Calculated properties

According to r2SCAN+D4, the (001) surface plane of Au4Cu in I4/mmm, #139 (9.7 Å thick) has a surface energy per unit area of 1.26 J/m2. In experiments on Cu0.2Au0.8 (alloy), the mean surface energy is 1.14 J/m² (1123 K).
At the DFT-PBEsol level, the (100) surface plane of CsRbH2Cl4 in I422, #97 (7.2 Å thick) shows a surface energy per unit area of 0.10 J/m2.
According to DFT (r2SCAN), the (010) surface plane of Sc6Ir5Pt in Cmmm, #65 (6.6 Å thick) has a surface energy per unit area of 2.00 J/m2.
According to hybrid DFT (HSE06), the (11-20) surface plane of Sc2ZrO in P6_3/mmc, #194 (7.9 Å thick) (remark: doubtful: it includes the strain energy of another functional's geometry) has a surface energy per unit area of 1.41 J/m2.